Simulation summary

Formula; Symmetry; System; Theory; Remark; Result
reaction HCl* → Cl* + H* on Al/Sc-terminated Al3Sc(111) precovered with 8.6 Cl per nm²; -; A = 1.16 nm²; optB88-vdW//rev-vdW-DF2; the same calculation in rev-vdW-DF2 missed its lab check on clean surfaces' barriers; "Ea from the adsorbed reactant 0.35 eV; reverse activation barrier from the separately adsorbed products 1.75 eV; transition-state energy referenced to the vapor-phase reactant 0.14 eV"
the reaction CF3CHO* → CF3CO* + H* on Ir(111); -; -; RPBE//rev-vdW-DF2; not checked against measurements; ΔE of reaction with adsorbates at infinite separation -0.70 eV
reaction C2H6* → 2 CH3* on Ni-terminated δ-Ni2Si(100) (axes b < a < c); -; -; rev-vdW-DF2; -; "C–C distance at the transition state (breaking bond) 1.99 angstrom; modulus of the imaginary harmonic frequency of the transition structure on a rigid slab 483 cm-1; Bader charge on the adsorbate in the transition state (net) -0.11 e; zero-point vibrational energy correction to the forward reaction barrier -0.13 eV"
cubic ScAl; Pm-3m, #221; Sc–vacancy pair on the Al sublattice; RPBE; the same calculation in r2SCAN missed its lab check on diffusion in compounds; effective defect formation energy in the stoichiometric compound at 300 °C 1.51 eV
aqueous-phase [MoO2F2(H2O)2]; -; distorted octahedral coordination, spin singlet; B3LYP-D4/C-PCM with no outer waters; -; maximum harmonic vibrational wavenumber 3818 cm-1
an isolated pair of neutral Kr and Ba atoms; -; lowest electronic state found, relative to the separate atoms; scalar-relativistic CCSD(T); not checked against measurements; "two-body interaction energy at 0.9 Å separation 392.6 eV; two-body interaction energy at 1 Å separation 266.5 eV; two-body interaction energy at 1.1 Å separation 186.9 eV; two-body interaction energy at 1.2 Å separation 133.3 eV; two-body interaction energy at 1.3 Å separation 95.36 eV; two-body interaction energy at 1.4 Å separation 69.23 eV"
rhombohedral indium gallium zinc oxide; R3m, #160; H interstitial defect (H_i), modeled as ordered, charge state q = +1; PBEsol; "its small supercell probably lowers the symmetry; rough, as an atom is too loosely held to be harmonic"; "on-site spring constant k_min of hydrogen in the most compliant direction 1.6 eV/Å²; on-site force constant of H along the intermediate principal axis 1.7 eV/Å²; H self-force constant along the stiffest principal axis 43.2 eV/Å²"
CH3CHCH2* → CH3CHCH* + H* on C49 TiSi2(021) (Si-terminated, a < c < b setting); -; -; r2SCAN+rVV10//rev-vdW-DF2; "the same calculation in rev-vdW-DF2 missed its lab check; the barrier may be too low, as DFT didn't follow the whole path"; "Ea from the adsorbed reactant 0.94 eV; transition-state energy referenced to the vapor-phase reactant -0.38 eV"
orthorhombic ZrIr; Cmcm, #63; -; PBEsol + Boltzmann transport; the same calculation in r2SCAN missed its lab check; "electrical resistivity due to phonon scattering at 673 K, current along a 19.1 μΩ cm; ρph along the b axis at 673 K 97.1 μΩ cm; c-axis phonon-limited resistivity at 673 K 35.6 μΩ cm; ρph,avg at 673 K (average over directions) 33.0 μΩ cm"
the aqueous cleavage of the Si-O bond of Si(OH)2-O in the ring Si(OH)2O(Si(OH)2O)3 (a cluster model of SiO2) by water (helped by H3PO4); -; 3 further explicit waters, etchant at 1 mol/L, associative path; PBE0-D3(BJ)/SMD//B3LYP-D4; "this method missed its lab check; the change with temperature is unreliable"; "log10 of the pseudo-first-order Eyring rate constant per bond in s⁻¹ at 80 °C and 1 mol/L etchant -0.2; log10 of the pseudo-first-order Eyring rate constant per bond in s⁻¹ at 160 °C and 1 mol/L etchant 2.0"
aqueous reaction Si(CH3)3(OSi(CH3)2(OSi(CH3)3)) + H2O → Si(OH)(CH3)3 + Si(CH3)3(OSi(OH)(CH3)2); -; 1 molar in pure water, molecules treated as undissociated, explicit solvent omitted; ωB97M-V/C-PCM//B3LYP-D4; checked against only a few measurements; free-energy change ΔG from reactants to products at 25 °C 3.9 kJ/mol
clean (110) facet of W; -; "reaction HfCl4 → HfCl3* + Cl* at a full inhibitor layer of C6H6 (bound by C6H6 → C6H5* + ½ H2; 2.7 per nm²), less one molecule per cell,, supercell area of 1.48 nm²"; rev-vdW-DF2//r2SCAN+rVV10; "not checked against measurements; from a constrained structure, not a true saddle"; "ETS relative to the separated reactants -2.46 eV; inhibitor-induced shift in transition-state energy (inhibited minus uninhibited surface, each at its best site) 0.16 eV"
V_O in a-In-Ga-Zn-O (In:Ga:Zn = 1:1:2); -; realization no. 4 of the 162-atom cell; HSE06; "a learned potential made the glass; not checked against measurements; corrected for the glass's own relaxation"; Em (long-range, from the deepest site), q = +2 1.08 eV
borophosphosilicate glass (Si28B6P4O75, B:P:Si = 3:2:14); -; one He atom, at one cell's bottleneck, in a ring of 5 Si, 3 B, 1 P and 9 O atoms, centred 1.91 Å from the nearest atom of the undisturbed glass, closest contact He to B 2.22 Å; rev-vdW-DF2 on r2SCAN+rVV10 geometries; "not checked against measurements; the glass is a bond-switching model"; "ETS − E_gas for permeation (TS: highest point of the easiest path through the glass, gas: free-gas reference state) 0.40 eV; bottleneck energy of the easiest diffusion path through the glass, relative to the most stable site 0.47 eV"
amorphous HfO2 with 6.7 F per nm²; -; reaction F* + aniline → NHPh* + HF, 1.19 nm² cell, gas at 10 Pa; transition-state theory on HSE06-D3(BJ)//r2SCAN+rVV10; "r2SCAN+rVV10 missed its lab check on sticking probabilities; includes a rearrangement of the surface; one patch of a glass that a learned potential made; the slab has a lower form"; "Arrhenius activation energy Ea with the adsorbed state as initial state, T = 250 °C 2.07 eV; log10(k/s⁻¹) from the adsorbed state at 250 °C -7.4"
a-InGaZnO (In:Ga:Zn = 2:1:3); -; "Zn atom (bonded to 5 O; 2.73 Å from the defect) at interstitial H (charge -1; as H on metal; nearest metals In at 1.7 Å, Ga at 2.6 Å, Zn at 2.7 Å, Ga at 2.8 Å and Zn at 3.1 Å)"; r2SCAN; "such values missed their lab check; a learned potential made the glass; usually not the lowest form at this charge; includes a lasting rearrangement of the glass"; "C_Q(⁶⁷Zn) 25.0 MHz; quadrupole asymmetry parameter η 0.43"
gaseous GaH2(NEt2); -; name: (diethylamido)dihydridogallium; B2GP-PLYP-D3(BJ)//ωB97X-D3(BJ); "not checked against measurements; the ion is at best metastable"; "adiabatic EA -0.11 eV; E(neutral) − E(anion) at the anion's equilibrium geometry 0.70 eV"
amorphous Si3N4 with 4.3 NH2 and 4.3 NH per nm²; -; "reaction N-H* + MoO2Cl2 → N-MoO2Cl* + HCl at a full inhibitor layer of pivalic acid (bound by tBuCOOH + NH2* → C5H9O2* + NH3; 3.4 per nm²), 1.16 nm² cell"; optB88-vdW//r2SCAN+rVV10; "not checked against measurements; from a constrained structure, not a true saddle; its edge-sharing tetrahedra may be unusually reactive; one patch of a glass that a learned potential made; the slab has a lower form"; "ETS relative to the separated reactants 3.05 eV; energy barrier with respect to the adsorbed state 3.47 eV"
dehydrated amorphous SiO2 surface exposing strained silicon atoms and bearing 1.4 free OH groups per square nanometer; -; "C atom (in C6H15O3Si; bonded to 2 H, O and C; one of 3 alike) of reacted Si(OEt)4 (split into C6H15O3Si (on O) and C2H5O (on Si)), at a coverage of 0.69/nm²"; r2SCAN ΔSCF on r2SCAN+rVV10 geometries; "its lab check passed, but had no case like this; one small patch, and a learned potential made the glass; the surface is metastable, as it has a lower form; other products may be lower"; carbon 1s ionisation energy referred to the adsorbate-free surface's vacuum level after calibration against a single measured line 292.34 eV
the reaction Hf(cyclo[CCHCHCHCH])* → Hf* + cyclo[CCHCHCHCH]* on Hf/N-terminated HfN(100); -; -; rev-vdW-DF2; DFT didn't follow the whole path; "breaking Hf-C bond distance at the TS 4.13 angstrom; modulus of the imaginary harmonic frequency of the transition structure on a rigid slab 60 cm-1; Bader charge on the adsorbate in the transition state (net) -1.03 e; zero-point vibrational energy correction to the forward reaction barrier -0.08 eV"
TaC; Fm-3m; randomly placed N atoms on C sites, 12.0 per 100 lattice sites, or 24% of the C sites; LDA on PBEsol geometries; -; N(EF) 0.34 states/(eV atom)
a-InGaZnO (In:Ga:Zn = 1:4:1); -; "O atom (bonded to 2 Ga and 1 Zn; 2.76 Å from the defect) at an O vacancy (charge +2; the missing O was bonded to 1 In and 2 Ga; nearest metals Ga at 2.4 Å, In at 2.5 Å, Ga at 2.9 Å, Ga at 2.9 Å and Ga at 3.3 Å)"; r2SCAN; "such values missed their lab check; a learned potential made the glass; the sign means little, as η is near 1"; "C_Q (e²qQ/h) of ¹⁷O -4.79 MHz; quadrupole asymmetry parameter η 0.90"
an isolated pair of neutral I and Ir atoms; -; lowest electronic state found, the interaction energy over the bare nuclei's repulsion; scalar-relativistic r2SCAN; "not checked against measurements; lacks spin-orbit coupling, which matters here"; "screening function φ(1.2 Å) 0.00276; screening function φ(1.3 Å) 0.00191; screening function φ(1.4 Å) 0.00130; screening function φ(1.5 Å) 0.000859; screening function φ(1.6 Å) 0.000549; screening function φ(1.8 Å) 0.000175"
Zn/Si co-substituted wurtzite AlN with cation-site fractions of 4.17% Zn and 4.17% Si; -; fully relaxed, single Al44Zn2Si2N48 SQS; r2SCAN; -; stiffened longitudinal acoustic velocity along c 10.99 km/s
Si46N32C26H28 model of a-SiCN:H at 21 at% H; -; reaction Si-N + HF → Si-F + H-N of one molecule with one Si-N bond, single representative site, d(Si–N) = 1.73 Å, attacked Si coordination: 2 N + 2 C, leaving N coordination: 3 Si, ∠Si–N–Si = 121° and 122° to the breaking bond; PBE0-D3(BJ) on r2SCAN+rVV10 geometries; "barely checked against measurements; the glass is a bond-switching model; this glass's gap and easiest reactions may be those of defects; probably about 0.2 eV too low, to judge by coupled cluster on molecules; the highest of 2 saddles; the attacked bond doesn't fully break"; "relative TS energy ΔETS (w.r.t. the gas-phase reactant and guest-free glass) 1.19 eV; Ea (from the molecule's lowest state next to the bond) 1.49 eV"
a-InGaZnO (In:Ga:Zn = 2:2:1); -; "In atom (bonded to 5 O; to 6 O without the defect; 3.87 Å from the defect) at interstitial H (charge -1; as H on metal; nearest metals Zn at 1.9 Å, In at 1.9 Å, In at 2.1 Å, In at 3.2 Å and In at 3.3 Å)"; r2SCAN; "not checked against measurements; a learned potential made the glass; usually not the lowest form at this charge; without the cell's charged background, about 0.2 eV higher per unit of positive charge; with the core hole its sign may differ"; "initial-state In 1s binding energy relative to the average for indium in the defect-free film 0.19 eV; initial-state In 1s core-level binding energy shift relative to the same atom in the defect-free structure 0.00 eV"
electron-attachment-induced cleavage of vapor-phase TiCl3Br into neutral TiCl2Br and the atomic chlorine anion; -; -; B2GP-PLYP-D3(BJ)//ωB97X-D3(BJ); not checked against measurements; reaction threshold energy from thermochemistry at 0 K 0.54 eV
monoclinic ZrO2; P21/c; interstitial F, net spin 2 μB at charge +1 and 1 μB at charge 0, in a metastable form at charge 0; DD-r2SCAN + one-dimensional multiphonon theory with HSE06 coupling; "the same atoms are lower as another defect; the host also self-traps holes; from an extrapolated curve; near or past the s-wave limit, so it only shows fast capture; such values missed their lab check badly, and real capture can be far faster"; hole trapping cross-section at 300 K, direct multiphonon mechanism, trap charge 0 before capture 3.5e-14 cm²
unmodified α-Al2O3(0001) surface; -; "etch step (*F)2(*O)3AlF → the surface without it + AlF3(g) (AlF3 leaving; once the site has reacted with 3 HF), cell area 1.37 nm²"; rev-vdW-DF2//r2SCAN+rVV10; "not checked against measurements; other bonds change too"; "reaction energy with the separated products as the final state 5.51 eV; desorption energy of the gaseous reaction product 4.33 eV"
Ge dangling bond back-bonded to three Ge atoms near the GeO2/Ge(001) interface; -; 0.9 Å into the Ge from interface 1, total charge 0, reaction: Ge• + HF → Ge-F + H; LC-ωPBE; "one path at one site in one model; not checked against measurements"; EFS − EIS 1.55 eV
Mo vacancy on Mo/Si-terminated A15 Mo3Si(211); -; bulk-terminated, minimum-surface-energy termination; PBEsol + transition-state theory with r2SCAN vibrations; "the same calculation in r2SCAN missed its lab check on pure metals' adatoms; this ideal face wouldn't be stable in equilibrium"; "log₁₀(D⊥ / cm² s⁻¹) of the defect at 300 °C, perpendicular to [01-1] -19.0; log10 of the mass-transfer surface diffusivity δs·Ds in cm^3/s across [01-1] at 100 °C, stoichiometric composition -44.1; log10 of the mass-transfer surface diffusivity δs·Ds in cm^3/s across [01-1] at 300 °C, stoichiometric composition -31.8; log10 of the mass-transfer surface diffusivity δs·Ds in cm^3/s across [01-1] at 400 °C, stoichiometric composition -28.4"
Al/F co-substituted polar orthorhombic Hf0.5Zr0.5O2, Al at 12.5% of the cation sublattice and F at 6.25% of the anion sublattice; -; fully relaxed, single Hf14Zr14Al4O60F4 SQS; PBEsol; "not checked against measurements; a more distorted form of the stress-free polar phase is lower"; calculated band-gap energy (counting any defect levels) 4.0 eV